* amorphous Al2O3 with 7.2 OH per nm², full inhibitor layer of octylphosphonic acid (bound by OctPO3H2 → OctPO3H2*), 1.11 nm² cell, 4.5 molecules per nm²: r2SCAN+rVV10 (remark: one patch of a glass that a learned potential made; some protons have moved; the slab has a lower form) mean length of the O-Al bonds to the surface 1.86 Å, mean Bader charge of a molecule's largest adsorbed fragment -0.69 e, change in the cell's dipole moment from the uninhibited surface (positive if its positive end points outward) 0.42 e Å